crystal; space group; system; theory; remark; principal ¹³C hyperfine value (smallest in size) [MHz]; principal ¹³C hyperfine value (middle in size) [MHz]; principal ¹³C hyperfine value (largest in size) [MHz]; core-polarization part of the isotropic ¹³C hyperfine coupling [MHz]
C; Fd-3m; Be on C's site next to a vacancy of C, charge +1, spin 1/2, about Cs symmetry, nucleus: C with 4 C at 1.52 to 1.56 Å, 3.99 Å from the atom with the most spin, mean of 4 alike; HSE06; may not be the lowest state of this charge; 10.3; 11.3; 16.3; -1.43
4H-SiC; P63mc; interstitial platinum atom, 4H polytype, charge -1, spin 1/2, about C1 symmetry, nucleus: C with 3 Si at 1.79 to 1.91 Å and 1 Pt at 2.02 Å, 2.39 Å from the atom with the most spin; HSE06; -; 18.9; 19.5; 44.8; -9.18